Computed values

TaSi2 (P6222), Cl trapped at a vacancy of Si, Cl next to 5 Ta and 7 Si, including the vacancy's formation, Cl taken from Cl2 gas, removed Si referred to the pure element
functional: DFT (r2SCAN)
remark: not checked against measurements
dissolution energy neglecting zero-point vibrations: 2.87 eV
E_sol (with ZPE): 2.90 eV

hexagonal Al1 C1 Ta2 (P6_3/mmc), V_Ta–F complex, F next to 3 Al and 1 Ta, including the vacancy's formation, F taken from HF with release of H2, removed Ta referred to the pure element
functional: PBEsol on rescaled r2SCAN geometries
remark: not checked against measurements
dissolution energy neglecting zero-point vibrations: 3.39 eV
energy of solution corrected for zero-point vibrations using r2SCAN frequencies: 3.32 eV

Ni_i in amorphous MgSiO3, charge +3, Fermi level at mid-gap, mean over cells' lowest sites
functional: DD-PBE0 on r2SCAN geometries
remark: not checked against measurements; a learned potential made the glass; charge or spin leaves the guest in some cells; the glass settled further in some cells; this method may prefer other sites
solution energy with a gas-phase Ni atom as reference: -0.03 eV

cubic Mo3 Si1 (Pm-3n), B in an interstitial position, most stable site, B taken from α-rhombohedral B
functional: RPBE on rescaled r2SCAN geometries
remark: not checked against measurements
dissolution energy neglecting zero-point vibrations: 3.15 eV

Ga_i in amorphous Ta2O5, charge +3, Fermi level at mid-gap, mean over cells' lowest sites
functional: DD-PBE0 on r2SCAN geometries
remark: not checked against measurements; a learned potential made the glass
solution energy with a gas-phase Ga atom as reference: -5.58 eV

a-Al2SiO5, one Ne atom, at one cell's lowest site, centred 2.54 Å from the nearest atom of the undisturbed glass, closest contact Ne to O 2.61 Å
functional: r2SCAN+rVV10
remark: not checked against measurements; a learned potential made the glass
E_sol (vs. free gas, < 0 if bound): 0.01 eV
zero-point vibrational energy (ZPVE) correction to the solution energy: 0.03 eV

an extra Ga atom in amorphous Zn2SiO4, charge +3, Fermi level at mid-gap, mean over cells' lowest sites
functional: HSE06 on r2SCAN geometries
remark: not checked against measurements; a learned potential made the glass
solution energy with a gas-phase Ga atom as reference: -4.84 eV

interstitial Ag atom in amorphous SiOC with 9% C and no H, charge -1, Fermi level at mid-gap, mean over cells' lowest sites
functional: r2SCAN+rVV10 on r2SCAN geometries
remark: not checked against measurements; the glass is a bond-switching model
E_sol vs. bulk Ag: 2.78 eV
solution energy with a gas-phase Ag atom as reference: -0.39 eV

hexagonal Al1 C1 V2 (P6_3/mmc), substitutional Au on the vanadium site
functional: RPBE on r2SCAN geometries
remark: not checked against measurements
solution energy of Au relative to bulk Au and bulk V: 3.13 eV

hexagonal B2 Hf1 (P6/mmm), substitutional Sn on the Hf site, rich limits set by the pure elements or spontaneous vacancies, ignoring other compounds
functional: PBEsol on r2SCAN geometries
remark: not checked against measurements; may not be converged with the cell's size
Sn impurity formation energy in the Hf-rich limit, referenced to bulk Sn: 7.06 eV
Sn impurity formation energy in the B-rich limit, referenced to bulk Sn: 3.83 eV

hexagonal B2 Zr1 (P6/mmm), substitutional Bi on the Zr site
functional: RPBE on r2SCAN geometries
remark: not checked against measurements; may not be converged with the cell's size
solution energy of Bi relative to bulk Bi and bulk Zr: 7.99 eV

trigonal N1 V2 (P-31m), substitutional Y on the vanadium site
functional: RPBE on r2SCAN geometries
remark: not checked against measurements
solution energy of Y relative to bulk Y and bulk V: 2.15 eV

cubic Mo (Im-3m), substitutional Bi
functional: DFT (r2SCAN)
remark: not checked against measurements
Bi defect formation energy (reference: elemental bulk Bi): 2.36 eV

PtAl2 (Fm-3m), W on Pt's site, rich limits set by the pure elements or spontaneous vacancies, ignoring other compounds
functional: PBEsol on r2SCAN geometries
remark: not checked against measurements
W impurity formation energy in the Pt-rich limit, referenced to bulk W: 4.98 eV
W impurity formation energy in the Al-rich limit, referenced to bulk W: 2.38 eV

an extra Ag atom in hydrogenated amorphous silicon carbonitride (SiCN:H) with 39% H, charge -1, Fermi level at mid-gap, mean over cells' lowest sites
functional: r2SCAN+rVV10 on r2SCAN geometries
remark: not checked against measurements; the glass is a bond-switching model
E_sol vs. bulk Ag: 1.87 eV
solution energy with a gas-phase Ag atom as reference: -1.30 eV

interstitial Ir atom in hydrogenated amorphous carbon (a-C:H) containing 36 at.% H, charge 0, mean over cells' lowest sites
functional: HSE06 on r2SCAN geometries
remark: not checked against measurements; the glass is a bond-switching model; charge or spin leaves the guest in some cells
solution energy with a gas-phase Ir atom as reference: -4.53 eV

cubic Al1 Ru1 (Pm-3m), V_Al–Br complex, Br next to 8 Ru and 6 Al, including the vacancy's formation, Br taken from HBr with release of H2, removed Al referred to the pure element
functional: r2SCAN+rVV10 on rescaled r2SCAN geometries
remark: not checked against measurements
dissolution energy neglecting zero-point vibrations: 4.61 eV
energy of solution corrected for zero-point vibrations using r2SCAN frequencies: 4.61 eV

hexagonal N1 Ta1 (P-62m), substitutional K on the Ta site, the lowest of the inequivalent sites
functional: PBEsol on r2SCAN geometries
remark: not checked against measurements; may not be converged with the cell's size
solution energy of K relative to bulk K and bulk Ta: 4.98 eV

amorphous InGaZnO4, one Ar atom, at one cell's lowest site, centred 2.29 Å from the nearest atom of the undisturbed glass, closest contact Ar to Zn 2.83 Å
functional: PBE0-D3(BJ) on r2SCAN+rVV10 geometries
remark: not checked against measurements; a learned potential made the glass; bonds of the glass change
E_sol (vs. free gas, < 0 if bound): 0.71 eV

hexagonal Al1 N1 Ti2 (P6_3/mmc), C in an interstitial position, most stable site, C takes a site of N and pushes that atom out, C next to 6 Ti, host N displaced off the lattice sites, C taken from CH4 with release of H2
functional: RPBE on rescaled r2SCAN geometries
remark: not checked against measurements; the lowest interstitial has a host atom off its site, which may take a high barrier to reach; in the undisturbed crystal it would dissolve less, bind to vacancies more strongly and perhaps move faster
dissolution energy neglecting zero-point vibrations: 1.89 eV
energy of solution corrected for zero-point vibrations using r2SCAN frequencies: 1.36 eV

Ge_i in amorphous Ta50C25N25, relaxed from the largest voids, mean over sites
functional: PBEsol on r2SCAN geometries
remark: not checked against measurements; a learned potential made the glass; the glass settled further at some sites
E_sol vs. bulk Ge: 0.68 eV

cubic N1 W1 (Pm-3m), V_W–C complex, C next to 5 W, including the vacancy's formation, C taken from CH4 with release of H2, removed W referred to the pure element
functional: DFT (r2SCAN)
remark: not checked against measurements
dissolution energy neglecting zero-point vibrations: 4.53 eV
E_sol (with ZPE): 3.99 eV

trigonal N1 Nb2 (P-31m), Au in an interstitial position
functional: PBEsol on r2SCAN geometries
remark: not checked against measurements; a lower, disordered structure isn't counted
Au defect formation energy (reference: elemental bulk Au): 6.65 eV

HfC (Fm-3m), Na on Hf's site
functional: RPBE on r2SCAN geometries
remark: not checked against measurements
solution energy of Na relative to bulk Na and bulk Hf: 7.07 eV

tetragonal C1 N1 Ti2 (I4_1/amd), substitutional Zn on the C site, an ordered alloy
functional: PBEsol on r2SCAN geometries
remark: not checked against measurements
heat of solution of zinc (references: bulk Zn, diamond-phase carbon): 4.51 eV

tetragonal N1 Ti2 (P4_2/mnm), S in an interstitial position, most stable site, S takes a site of N and pushes that atom out, S next to 6 Ti, host N displaced off the lattice sites, S taken from S2 gas
functional: r2SCAN+rVV10 on rescaled r2SCAN geometries
remark: not checked against measurements; the lowest interstitial has a host atom off its site, which may take a high barrier to reach; in the undisturbed crystal it would dissolve less, bind to vacancies more strongly and perhaps move faster
dissolution energy neglecting zero-point vibrations: -0.94 eV
energy of solution corrected for zero-point vibrations using r2SCAN frequencies: -0.88 eV

cubic Al1 Sc1 (Pm-3m), substitutional Mg on the Al site, rich limits set by the pure elements or spontaneous vacancies, ignoring other compounds
functional: PBEsol on r2SCAN geometries
remark: not checked against measurements
Mg impurity formation energy in the Sc-rich limit, referenced to bulk Mg: -0.34 eV
Mg impurity formation energy in the Al-rich limit, referenced to bulk Mg: 0.59 eV

cubic Al1 Mo3 (Pm-3n), V_Al–B complex, B next to 12 Mo, including the vacancy's formation, B taken from B2H6 with release of H2, removed Al referred to the pure element
functional: r2SCAN+rVV10 on rescaled r2SCAN geometries
remark: not checked against measurements
dissolution energy neglecting zero-point vibrations: 1.86 eV
energy of solution corrected for zero-point vibrations using r2SCAN frequencies: 1.46 eV

an extra W atom in hydrogenated amorphous silicon carbonitride (SiCN:H) with 21% H, charge +4, Fermi level at mid-gap, mean over cells' lowest sites
functional: HSE06 on r2SCAN geometries
remark: not checked against measurements; the glass is a bond-switching model; the guest binds to a flaw of the glass in some cells; the glass settled further in some cells
solution energy with a gas-phase W atom as reference: -0.81 eV

added Ti atom in a-SiCN:H (H content 21 at.%), charge 0, mean over cells' lowest sites
functional: DFT (r2SCAN)
remark: not checked against measurements; the glass is a bond-switching model; the guest binds to a flaw of the glass in some cells
E_sol vs. bulk Ti: -2.52 eV
solution energy with a gas-phase Ti atom as reference: -7.16 eV

ordinary-density a-SiO2 from a bond-switching model, with one extra Mo atom, charge +3, Fermi level at mid-gap, mean over cells' lowest sites
functional: HSE06 on r2SCAN geometries
remark: not checked against measurements; the glass is a bond-switching model
solution energy with a gas-phase Mo atom as reference: 2.12 eV

a-LaAlO3, one Ne atom, at one cell's lowest site, centred 2.5 Å from the nearest atom of the undisturbed glass, closest contact Ne to O 2.64 Å
functional: r2SCAN on r2SCAN+rVV10 geometries
remark: not checked against measurements; a learned potential made the glass; a structure isn't fully relaxed; a lower site may be missing
E_sol (vs. free gas, < 0 if bound): 0.43 eV